DFT results

V2GeC (space group P6_3/mmc) / LAK / C33 305 GPa / C44 166 GPa / C66 90.2 GPa
pseudobrookite MgTi2O5 / r²SCAN / cohesion energy 6.43 eV/atom
LuCo3 (space group R-3m) / BEEF-vdW / formation energy per atom -0.20 eV/atom
cubic perovskite KTaO3, r2SCAN-optimized structure / GGA-PBEsol (remark: on the structure from r²SCAN, of the electrons alone, at long wavelengths) / index of refraction 2.34 / birefringence 0.000; vs experiment: refractive index = 2.24 (cubic, single crystal, at 623 nm)